Relaxed structures from a DFT study of the reaction O-Sb(OEt)2* + H → O-Sb(OEt)* + EtOH (ligand's removal by a hydrogen atom; following O-H* + Sb(OEt)3 → O-Sb(OEt)2* + EtOH; the grafted Sb is bonded to one O of the surface) on α-cristobalite SiO2(101) with 4.9 single silanols per nm²

They can include metastable forms and reference structures, such as a clean host or a free molecule. Learned potentials proposed many of the starting structures, and made any amorphous part.

A slab (C2H20O65SbSi32, net moment 1 μB), relaxed in r2SCAN+rVV10 with the first 40 atoms held:
120
Lattice="12.8567 0 0 -2.0524 12.6918 0 0 0 25" pbc="T T F"
H 7.08 2.814 6
H 3.353 5.987 6
H -0.375 9.16 6
H 8.755 12.333 6
H 1.73 0.184 6.474
H 10.859 3.357 6.474
H 7.132 6.53 6.474
H 3.405 9.703 6.474
O 5.86 1.102 7.332
O 2.133 4.275 7.332
O 11.262 7.448 7.332
O 7.535 10.621 7.332
Si 6.589 2.542 7.355
Si 2.862 5.715 7.355
Si -0.866 8.888 7.355
Si 8.264 12.061 7.355
Si 2.254 0.295 7.843
O 9.267 0.518 7.774
Si 11.383 3.467 7.843
O 5.539 3.691 7.774
Si 7.656 6.64 7.843
O 1.812 6.864 7.774
Si 3.929 9.813 7.843
O 10.941 10.037 7.774
O 0 2.816 7.898
O 9.129 5.989 7.898
O 5.402 9.162 7.898
O 1.675 12.335 7.898
Si 5.232 0.017 8.345
O 2.383 1.84 8.29
Si 1.505 3.19 8.345
O 11.512 5.013 8.29
Si 10.634 6.363 8.345
O 7.785 8.186 8.29
Si 6.907 9.536 8.345
O 4.058 11.358 8.29
O 7.806 2.577 8.414
O 4.078 5.75 8.414
O 0.351 8.923 8.414
O 9.481 12.096 8.414
Si 10.776 11.237 8.849
Si 9.107 1.72 8.854
O 10.408 2.676 8.863
Si 5.379 4.893 8.853
O 6.681 5.848 8.864
Si 1.65 8.066 8.854
O 2.954 9.02 8.864
O -0.775 12.189 8.865
O 5.244 0.635 9.839
O 1.522 3.824 9.827
O 10.667 7.006 9.821
O 6.942 10.174 9.823
O 10.533 10.658 10.336
O 8.927 1.155 10.357
O 5.191 4.331 10.357
O 1.457 7.503 10.357
O 0.101 2.128 11.245
O 9.223 5.316 11.214
O 5.468 8.507 11.217
Si 4.591 0.386 11.295
Si 0.861 3.559 11.269
Si 9.993 6.74 11.255
Si 6.263 9.919 11.257
O 1.739 11.67 11.263
O 3.593 1.607 11.649
O -0.173 4.752 11.613
O 8.956 7.931 11.588
O 5.252 11.13 11.587
Si 9.401 1.354 11.895
Si 5.67 4.541 11.89
Si 1.924 7.696 11.897
Si 11.043 10.83 11.86
O -0.346 10.188 12.016
O 10.873 0.745 12.142
O 7.144 3.934 12.131
O 3.403 7.096 12.131
O 9.512 2.917 12.29
O 5.782 6.105 12.281
O 2.021 9.251 12.321
O -1.677 12.387 12.27
O 5.757 0.391 12.42
Si 12.428 1.091 12.383
O 2.025 3.594 12.391
Si 8.692 4.302 12.369
O 11.149 6.762 12.387
Si 4.946 7.483 12.367
O 7.415 9.917 12.395
Si 1.17 10.628 12.375
Si -0.394 5.889 12.749
Si 8.734 9.048 12.742
O 8.345 0.566 12.83
Si 3.354 2.755 12.768
O 4.626 3.752 12.839
O 0.886 6.874 12.83
O 10.005 10.045 12.826
Si 5.042 12.235 12.755
O -0.192 1.769 13.845
O 8.912 5.027 13.816
O 5.164 8.201 13.819
O 1.281 11.34 13.809
H 0.711 1.72 14.19
O 2.99 2.107 14.216
H 9.811 4.972 14.173
O -0.753 5.186 14.173
H 8.685 7.383 14.237
H 6.057 8.138 14.183
O 8.415 8.306 14.157
H 5.025 10.542 14.207
O 4.813 11.483 14.179
H -0.366 4.322 14.354
H 3.572 1.439 14.59
H 0.059 8.711 14.678
H 11.182 8.5 14.929
H -1.096 10.926 14.904
C -0.753 8.853 15.396
Sb 2.008 11.047 15.627
C -0.893 10.31 15.786
H -0.545 8.237 16.272
H 11.129 10.442 16.479
O 0.261 10.8 16.468

A slab (C2H20O65SbSi32, net moment 1 μB), relaxed in r2SCAN+rVV10 with the first 40 atoms held:
120
Lattice="12.8567 0 0 -2.0524 12.6918 0 0 0 25" pbc="T T F"
H 7.08 2.814 6
H 3.353 5.987 6
H -0.375 9.16 6
H 8.755 12.333 6
H 1.73 0.184 6.474
H 10.859 3.357 6.474
H 7.132 6.53 6.474
H 3.405 9.703 6.474
O 5.86 1.102 7.332
O 2.133 4.275 7.332
O 11.262 7.448 7.332
O 7.535 10.621 7.332
Si 6.589 2.542 7.355
Si 2.862 5.715 7.355
Si -0.866 8.888 7.355
Si 8.264 12.061 7.355
Si 2.254 0.295 7.843
O 9.267 0.518 7.774
Si 11.383 3.467 7.843
O 5.539 3.691 7.774
Si 7.656 6.64 7.843
O 1.812 6.864 7.774
Si 3.929 9.813 7.843
O 10.941 10.037 7.774
O 0 2.816 7.898
O 9.129 5.989 7.898
O 5.402 9.162 7.898
O 1.675 12.335 7.898
Si 5.232 0.017 8.345
O 2.383 1.84 8.29
Si 1.505 3.19 8.345
O 11.512 5.013 8.29
Si 10.634 6.363 8.345
O 7.785 8.186 8.29
Si 6.907 9.536 8.345
O 4.058 11.358 8.29
O 7.806 2.577 8.414
O 4.078 5.75 8.414
O 0.351 8.923 8.414
O 9.481 12.096 8.414
Si 10.776 11.238 8.848
Si 9.107 1.72 8.852
O 10.408 2.676 8.863
Si 5.379 4.893 8.853
O 6.681 5.848 8.863
Si 1.65 8.065 8.855
O 2.953 9.02 8.863
O -0.774 12.19 8.865
O 5.247 0.634 9.839
O 1.526 3.828 9.825
O 10.661 7.007 9.822
O 6.937 10.176 9.823
O 10.54 10.662 10.337
O 8.924 1.149 10.352
O 5.194 4.328 10.357
O 1.46 7.495 10.356
O 0.089 2.147 11.239
O 9.208 5.333 11.225
O 5.461 8.517 11.224
Si 4.591 0.398 11.294
Si 0.858 3.572 11.267
Si 9.987 6.753 11.259
Si 6.258 9.929 11.258
O 1.731 11.687 11.277
O 3.594 1.625 11.633
O -0.168 4.773 11.605
O 8.96 7.952 11.594
O 5.248 11.142 11.589
Si 9.399 1.358 11.887
Si 5.669 4.543 11.891
Si 1.925 7.698 11.896
Si 11.047 10.848 11.861
O -0.345 10.202 12.031
O 10.87 0.745 12.135
O 7.14 3.934 12.142
O 3.402 7.097 12.138
O 9.515 2.923 12.267
O 5.783 6.109 12.27
O 2.028 9.257 12.297
O -1.672 12.408 12.258
O 5.754 0.406 12.422
Si 12.421 1.105 12.375
O 2.018 3.6 12.394
Si 8.69 4.304 12.374
O 11.144 6.773 12.389
Si 4.946 7.486 12.371
O 7.411 9.934 12.394
Si 1.177 10.631 12.382
Si -0.396 5.903 12.746
Si 8.733 9.071 12.744
O 8.343 0.579 12.829
Si 3.35 2.76 12.762
O 4.617 3.762 12.84
O 0.879 6.893 12.835
O 10.004 10.07 12.828
Si 5.039 12.249 12.756
O -0.208 1.788 13.837
O 8.922 5.005 13.828
O 5.173 8.194 13.825
O 1.312 11.309 13.832
H 0.691 1.74 14.188
O 2.991 2.084 14.199
H 9.825 4.955 14.171
O -0.759 5.19 14.165
H 6.069 8.13 14.182
O 8.404 8.347 14.165
H 5.042 10.568 14.224
O 4.81 11.504 14.184
H 8.746 7.455 14.297
H -0.357 4.335 14.353
H 3.538 1.358 14.514
H -0.796 9.731 14.702
H -0.872 12.19 15.121
H 10.372 11.484 15.281
Sb 2.056 10.838 15.613
C -0.872 10.123 15.722
C -1.484 11.508 15.717
H -1.5 9.43 16.29
O 0.403 10.105 16.358
H -1.555 11.898 16.733

A slab (C2H20O65SbSi32, net moment 1 μB), relaxed in r2SCAN+rVV10 with the first 40 atoms held:
120
Lattice="12.8567 0 0 -2.0524 12.6918 0 0 0 25" pbc="T T F"
H 7.08 2.814 6
H 3.353 5.987 6
H -0.375 9.16 6
H 8.755 12.333 6
H 1.73 0.184 6.474
H 10.859 3.357 6.474
H 7.132 6.53 6.474
H 3.405 9.703 6.474
O 5.86 1.102 7.332
O 2.133 4.275 7.332
O 11.262 7.448 7.332
O 7.535 10.621 7.332
Si 6.589 2.542 7.355
Si 2.862 5.715 7.355
Si -0.866 8.888 7.355
Si 8.264 12.061 7.355
Si 2.254 0.295 7.843
O 9.267 0.518 7.774
Si 11.383 3.467 7.843
O 5.539 3.691 7.774
Si 7.656 6.64 7.843
O 1.812 6.864 7.774
Si 3.929 9.813 7.843
O 10.941 10.037 7.774
O 0 2.816 7.898
O 9.129 5.989 7.898
O 5.402 9.162 7.898
O 1.675 12.335 7.898
Si 5.232 0.017 8.345
O 2.383 1.84 8.29
Si 1.505 3.19 8.345
O 11.512 5.013 8.29
Si 10.634 6.363 8.345
O 7.785 8.186 8.29
Si 6.907 9.536 8.345
O 4.058 11.358 8.29
O 7.806 2.577 8.414
O 4.078 5.75 8.414
O 0.351 8.923 8.414
O 9.481 12.096 8.414
Si 10.776 11.237 8.849
Si 9.107 1.72 8.853
O 10.408 2.676 8.863
Si 5.379 4.893 8.852
O 6.681 5.848 8.863
Si 1.651 8.066 8.855
O 2.954 9.02 8.863
O -0.775 12.189 8.865
O 5.244 0.637 9.838
O 1.519 3.824 9.828
O 10.665 7.009 9.82
O 6.939 10.174 9.823
O 10.535 10.656 10.335
O 8.928 1.152 10.355
O 5.193 4.326 10.354
O 1.464 7.503 10.359
O 9.213 5.326 11.216
O 5.456 8.521 11.225
Si 4.585 0.394 11.291
O 0.089 2.141 11.254
Si 0.856 3.568 11.272
Si 9.986 6.749 11.253
Si 6.257 9.929 11.257
O 1.728 11.681 11.26
O 3.589 1.62 11.637
O -0.171 4.768 11.613
O 8.953 7.943 11.584
O 5.252 11.146 11.584
Si 9.399 1.359 11.893
Si 5.669 4.543 11.888
Si 1.925 7.705 11.9
Si 11.041 10.835 11.86
O -0.349 10.193 12.025
O 10.868 0.746 12.147
O 7.141 3.937 12.138
O 3.401 7.105 12.149
O 9.513 2.924 12.278
O 5.781 6.11 12.265
O 2.022 9.262 12.314
O -1.679 12.394 12.259
O 5.746 0.4 12.421
Si 12.422 1.095 12.387
O 2.02 3.601 12.395
Si 8.69 4.306 12.37
O 11.141 6.771 12.386
Si 4.947 7.487 12.373
O 7.408 9.927 12.395
Si 1.168 10.637 12.376
Si -0.398 5.904 12.748
Si 8.728 9.058 12.739
O 8.337 0.58 12.83
Si 3.351 2.76 12.764
O 4.62 3.761 12.837
O 0.88 6.89 12.831
O 10 10.053 12.826
Si 5.034 12.249 12.754
O 8.919 5.024 13.818
O 5.183 8.189 13.828
O 1.287 11.352 13.808
O -0.196 1.759 13.854
H 0.707 1.709 14.197
O 2.995 2.098 14.207
H 9.82 4.972 14.167
O -0.761 5.205 14.174
H 8.695 7.401 14.247
H 6.084 8.129 14.176
O 8.402 8.315 14.153
H 5.069 10.575 14.232
O 4.797 11.499 14.177
H -0.341 4.365 14.382
H 3.559 1.396 14.546
H 0.063 8.676 14.713
H 11.179 8.483 14.931
H -1.084 10.904 14.87
C -0.763 8.839 15.411
Sb 2.005 11.025 15.627
C -0.899 10.305 15.768
H -0.578 8.24 16.303
H 11.113 10.457 16.445
O 0.248 10.801 16.458

A slab (C2H20O65SbSi32, net moment 1 μB), relaxed in r2SCAN+rVV10 with the first 40 atoms held:
120
Lattice="12.8567 0 0 -2.0524 12.6918 0 0 0 25" pbc="T T F"
H 7.08 2.814 6
H 3.353 5.987 6
H -0.375 9.16 6
H 8.755 12.333 6
H 1.73 0.184 6.474
H 10.859 3.357 6.474
H 7.132 6.53 6.474
H 3.405 9.703 6.474
O 5.86 1.102 7.332
O 2.133 4.275 7.332
O 11.262 7.448 7.332
O 7.535 10.621 7.332
Si 6.589 2.542 7.355
Si 2.862 5.715 7.355
Si -0.866 8.888 7.355
Si 8.264 12.061 7.355
Si 2.254 0.294 7.843
O 9.266 0.518 7.774
Si 11.383 3.467 7.843
O 5.539 3.691 7.774
Si 7.656 6.64 7.843
O 1.812 6.864 7.774
Si 3.929 9.813 7.843
O 10.942 10.037 7.774
O 0 2.816 7.898
O 9.129 5.989 7.898
O 5.402 9.162 7.898
O 1.675 12.335 7.898
Si 5.232 0.017 8.345
O 2.383 1.84 8.29
Si 1.505 3.19 8.345
O 11.512 5.013 8.29
Si 10.634 6.363 8.345
O 7.785 8.186 8.29
Si 6.907 9.536 8.345
O 4.058 11.358 8.29
O 7.806 2.577 8.414
O 4.078 5.75 8.414
O 0.351 8.923 8.414
O 9.48 12.096 8.414
Si 10.776 11.238 8.849
Si 9.107 1.719 8.853
O 10.408 2.676 8.863
Si 5.378 4.892 8.855
O 6.68 5.847 8.864
Si 1.65 8.066 8.854
O 2.953 9.019 8.864
O -0.774 12.189 8.865
O 5.251 0.637 9.837
O 1.529 3.832 9.823
O 10.661 7.006 9.823
O 6.934 10.174 9.824
O 10.54 10.663 10.338
O 8.927 1.149 10.352
O 5.189 4.33 10.359
O 1.454 7.5 10.357
O 0.102 2.137 11.231
O 9.204 5.33 11.222
O 5.473 8.507 11.232
Si 4.603 0.389 11.294
Si 0.864 3.567 11.263
Si 9.987 6.748 11.259
Si 6.261 9.925 11.263
O 1.745 11.675 11.262
O 3.594 1.605 11.637
O -0.169 4.76 11.605
O 8.964 7.948 11.599
O 5.248 11.132 11.599
Si 9.401 1.358 11.888
Si 5.663 4.534 11.897
Si 1.921 7.693 11.896
Si 11.048 10.843 11.863
O -0.342 10.201 12.029
O 10.875 0.75 12.134
O 7.137 3.929 12.138
O 3.4 7.094 12.131
O 9.516 2.924 12.268
O 5.774 6.098 12.286
O 2.023 9.249 12.316
O -1.672 12.403 12.266
O 5.764 0.397 12.42
Si 12.426 1.105 12.371
O 2.026 3.596 12.388
Si 8.685 4.302 12.371
O 11.146 6.761 12.389
Si 4.943 7.479 12.374
O 7.42 9.934 12.392
Si 1.181 10.632 12.371
Si -0.395 5.89 12.746
Si 8.737 9.068 12.749
O 8.349 0.578 12.827
Si 3.348 2.742 12.763
O 4.616 3.743 12.844
O 0.88 6.88 12.834
O 10.011 10.063 12.833
Si 5.048 12.241 12.77
O -0.196 1.793 13.832
O 8.914 5.006 13.826
O 5.148 8.189 13.831
O 1.333 11.335 13.812
H 0.715 1.772 14.16
O 2.967 2.064 14.194
H 9.815 4.951 14.173
O -0.751 5.176 14.167
H 6.045 8.146 14.19
O 8.4 8.344 14.168
H 5.001 10.56 14.235
O 4.853 11.511 14.203
H -0.371 4.307 14.336
H 8.733 7.449 14.298
H 3.444 1.279 14.48
H -0.888 12.206 14.816
H -1.51 9.913 15.578
Sb 1.628 10.567 15.624
H 9.976 11.011 15.729
C -0.969 11.983 15.886
C 10.977 10.795 16.109
H 0.686 0.18 16.383
O 0.337 11.782 16.44
H 10.906 10.559 17.171
